| Compound | Space group | Functional | Result |
|---|---|---|---|
| Y₂Cr₂S₅ | P1̄ | r2SCAN+rVV10 | max. atomic moment 3.39 Bohr magnetons; magnetization 0.00 T; energy change from FM to the most stable non-FM ordering -33 meV per magnetic atom |
| MgAl₂Se₄ | Pnma | DFT (r2SCAN) | formation energy -1.15 eV/atom |
| Cs3LiSr6Si16 | I-42d | DFT (r2SCAN) | volumetric mass density 2.99 g/cm^3; signed distance to the hull of all other phases (positive above) 164 meV atom⁻¹; atomisation energy per atom 3.62 eV/atom |
| Ba₂Ge | P6̄2m | r2SCAN with spin-orbit coupling | E_inv (r2SCAN, negative for inverted bands) -0.64 eV |
| ScTi₃Se₆S₂ | P3̄m1 | r2SCAN+rVV10 | formation energy -1.38 eV/atom |
| Fe₇Al | Im3̄m | DFT (r2SCAN) | net spin moment 2.24 μB per atom |
| Li₂B₃O₂N₂F | Cmc2₁ | DFT (r2SCAN) | volumetric mass density 3.12 g/cm^3; signed distance to the hull of all other phases (positive above) 88 meV atom⁻¹; atomisation energy per atom 5.91 eV/atom |
| BiMoSbSe₅ | P3 | r2SCAN+rVV10 | net spin moment 0.00 μB per atom |